Calculated properties

When the Ag_Hg defect (site 2 of 4) in monoclinic Cd3Hg4Te7 (Cm, No. 8) (on 1 of 8 sublattice sites) is calculated with PET-OMAD-S+D3(BJ) (machine-learned potential), the substitution energy is 0.57 eV.

When the Cd_In defect in cubic AuCu4In (F-43m, No. 216) (on 1 of 4 sublattice sites) is calculated with r²SCAN, the unit-cell edge length a is 6.957 Å, the mean distance between the dopant and its 16 nearest neighbours is 2.912 Å and the lattice volume change on a per-atom basis is -0.187 %.

We ran PBEsol on the neutral V_N defect in hexagonal Ca3N (P63/mcm, No. 193) (24-atom cell, Ca-rich growth conditions) and found that its E_form is 0.15 eV.

When the neutral Sr_Ca defect (next to 3 Ca, 1 Sr and 12 Zn) in trigonal SrCa3Zn8 (P3m1, No. 156) (vs. pure elements, 36 atoms/cell) is calculated with PBEsol, the E_form is 0.34 eV.